Formula, Case, Functional, Remark, Result
V_O with 2 added F near the a-Al₂O₃/a-InGaZn₄O₇ interface, 0.7 Å from interface 1 on the amorphous Al₂O₃ side, r²SCAN, one site in one model; includes a wider rearrangement of the stack; a lower structure may be missing; not checked against measurements, "energy required to remove 2 F as free atoms, with EF at the VBM of amorphous InGaZn₄O₇ 6.46 eV; EB (positive = exothermic binding) from 2 atomic F, midgap EF in a-InGaZn₄O₇ 7.78 eV; binding energy of 2 F relative to free atoms (positive = bound), with the Fermi level at the conduction band minimum of amorphous InGaZn₄O₇ 9.10 eV"
F in place of one Nb atom 2.2 Å below the Nb(110) surface, F relaxes off the site, rev-vdW-DF2, this method missed its lab check on pure metals, "substitution energy of F for Nb (F referenced to gas-phase HF minus ½ H₂, Nb to solid Nb) 2.02 eV; segregation energy ΔE_seg referenced to a like site 4.6 Å beneath the surface (negative values favour this site) 0.22 eV"
"lone Cu adatom on the Co-alloyed Ta(110) surface, with Co in 25% of top-layer sites", -, transition-state theory on RPBE with PBEsol's prefactor, "not checked against measurements; the slab's magnetism may be an artefact; the added element's arrangement is assumed; the prefactor is assumed, and may be tenfold off", exchange rate per path with a surface atom at 25 °C 0.037 s⁻¹; exchange rate per path with a surface atom at 100 °C 22 s⁻¹; exchange rate per path with a surface atom at 250 °C 32000 s⁻¹; exchange rate per path with a surface atom at 400 °C 1.8e+06 s⁻¹
pair of neutral Cr and Cu atoms in vacuum, "most stable electronic state found, E = 0 for the dissociated atoms", scalar-relativistic MP2, not checked against measurements, potential energy of interaction with the atoms 0.6 Å apart 597.0 eV; potential energy of interaction with the atoms 0.7 Å apart 334.6 eV; potential energy of interaction with the atoms 0.8 Å apart 198.9 eV; potential energy of interaction with the atoms 0.9 Å apart 121.5 eV; potential energy of interaction with the atoms 1.2 Å apart 29.06 eV; potential energy of interaction with the atoms 1.3 Å apart 18.56 eV